{"formula": "monoclinic NaLiAl2O4", "sg": "C2/m", "case": "(010) slab, 4.3 Å thin film", "xc": "DFT (PBEsol)", "⟨d_NN⟩ [Å]": 1.901, "z_max − z_min of the slab's atomic positions [Å]": 3.555, "minimum interatomic distance [Å]": 1.743}
{"formula": "trigonal InSc2N3", "sg": "P3m1", "case": "(11-20) slab, 6.9 Å thin film", "xc": "DFT (LDA)", "⟨d_NN⟩ [Å]": 2.022, "z_max − z_min of the slab's atomic positions [Å]": 5.216, "minimum interatomic distance [Å]": 1.967}
{"formula": "orthorhombic RuNiGe2", "sg": "Pmn21", "case": "(010) slab, 11.3 Å thin film", "xc": "DFT (PBE)", "⟨d_NN⟩ [Å]": 2.417, "z_max − z_min of the slab's atomic positions [Å]": 10.32, "minimum interatomic distance [Å]": 2.392}
{"formula": "IrV", "case": "(110) film, about 8 Å thick, with Pt for the outermost Ir", "xc": "DFT (PBEsol)", "⟨d_NN⟩ [Å]": 2.585, "thickness between the outermost atoms [Å]": 5.663, "substituent–host NN distance in the slab [Å]": 2.617}
{"formula": "tetragonal CoCuAl2", "sg": "P4/mmm", "case": "(110) slab, 4.0 Å thin film", "xc": "DFT (PBEsol)", "⟨d_NN⟩ [Å]": 2.480, "z_max − z_min of the slab's atomic positions [Å]": 2.098, "minimum interatomic distance [Å]": 2.455}
{"formula": "rock-salt HfN", "sg": "Fm-3m", "case": "(001) surface, 9.1 Å film", "xc": "DFT (PBE)", "⟨d_NN⟩ [Å]": 2.201, "z_max − z_min of the slab's atomic positions [Å]": 6.902, "minimum interatomic distance [Å]": 2.127}
{"formula": "TiSe", "case": "(001) film, about 9 Å thick, with B for the outermost Se", "xc": "DFT (PBE)", "⟨d_NN⟩ [Å]": 2.415, "thickness between the outermost atoms [Å]": 7.259, "substituent–host NN distance in the slab [Å]": 2.252}
{"formula": "monoclinic TiIrSi2", "sg": "P21/m", "case": "(010) slab, 6.0 Å thin film", "xc": "DFT (PBEsol)", "⟨d_NN⟩ [Å]": 2.408, "z_max − z_min of the slab's atomic positions [Å]": 4.331, "minimum interatomic distance [Å]": 2.264}
{"formula": "trigonal copper indium ditelluride", "sg": "P3m1", "case": "(11-20) slab, 4.4 Å thin film", "xc": "DFT (PBE)", "⟨d_NN⟩ [Å]": 2.589, "z_max − z_min of the slab's atomic positions [Å]": 2.736, "minimum interatomic distance [Å]": 2.523}
{"formula": "NiAs-type CrSb", "sg": "P63/mmc", "case": "(10-10) surface, 13.9 Å film", "xc": "DFT (PBE)", "⟨d_NN⟩ [Å]": 2.727, "z_max − z_min of the slab's atomic positions [Å]": 12.73, "minimum interatomic distance [Å]": 2.713}
{"formula": "MnFeNi", "sg": "P3m1", "case": "(11-20) surface, 4.9 Å film", "xc": "DFT (PBEsol)", "remark": "doubtful", "⟨d_NN⟩ [Å]": 2.282, "z_max − z_min of the slab's atomic positions [Å]": 3.493, "minimum interatomic distance [Å]": 2.247}
{"formula": "orthorhombic Zr6CN5", "sg": "Cmmm", "case": "(010) slab, 6.9 Å thin film", "xc": "DFT (PBEsol)", "⟨d_NN⟩ [Å]": 2.225, "z_max − z_min of the slab's atomic positions [Å]": 4.701, "minimum interatomic distance [Å]": 2.139}
{"formula": "TaMoN2", "sg": "P-3m1", "case": "(10-10) surface, 5.0 Å film", "xc": "DFT (PBE)", "⟨d_NN⟩ [Å]": 2.121, "z_max − z_min of the slab's atomic positions [Å]": 3.775, "minimum interatomic distance [Å]": 2.107}
{"formula": "monoclinic TiMoGeSi3", "sg": "C2", "case": "(100) slab, 4.1 Å thin film", "xc": "DFT (PBEsol)", "⟨d_NN⟩ [Å]": 2.521, "z_max − z_min of the slab's atomic positions [Å]": 2.703, "minimum interatomic distance [Å]": 2.481}
{"formula": "BaAgAs", "sg": "P63/mmc", "case": "(11-20) surface, 9.1 Å film", "xc": "DFT (r2SCAN)", "⟨d_NN⟩ [Å]": 2.800, "z_max − z_min of the slab's atomic positions [Å]": 6.881, "minimum interatomic distance [Å]": 2.527}
{"formula": "orthorhombic CdMnTe2", "sg": "Pmn21", "case": "(100) slab, 4.6 Å thin film", "xc": "DFT (PBE)", "remark": "not the ground state", "⟨d_NN⟩ [Å]": 2.701, "z_max − z_min of the slab's atomic positions [Å]": 2.838, "minimum interatomic distance [Å]": 2.673}